Simulation summary

[r2SCAN] rhombohedral VKBr₆ (R3̄): ε∞ = 9.92
[r2SCAN] BeF2 (P1): ε∞ = 1.54
[r2SCAN] tetragonal Be₂LiKF₆ (P4₂/nnm): ε∞ = 1.49
[r2SCAN] trigonal TiSe₂O₇ (P3): ε∞ = 3.86
[r2SCAN] triclinic Na₂K₂Se₃S₃ (P1): ε∞ = 5.01
[r2SCAN] CsRb2LuF6 (Pc): ε∞ = 2.08, minimum optical phonon frequency at q = 0 = 30 cm-1, wavenumber of the highest vibrational mode at the Brillouin zone center with TO–LO splitting = 477 cm-1
[r2SCAN] hexagonal LiKSe (P6₃/mmc): ε∞ = 3.62
[r2SCAN] tetragonal Tl₂SeI₂Br₄ (I4/m): ε∞ = 6.46
[r2SCAN] trigonal SnTl₂F₆ (P3̄m1): ε∞ = 2.89, minimum optical phonon frequency at q = 0 = 36 cm-1, wavenumber of the highest vibrational mode at the Brillouin zone center with TO–LO splitting = 575 cm-1
[r2SCAN] Sr(ClO2)2 (Ccce): ε∞ = 2.92
[r2SCAN] BaB2O3F2 (P31m): ε∞ = 2.73, minimum optical phonon frequency at q = 0 = 129 cm-1, wavenumber of the highest vibrational mode at the Brillouin zone center with TO–LO splitting = 1191 cm-1
[r2SCAN] monoclinic AgBiI₄O₁₂ (Cc): ε∞ = 4.56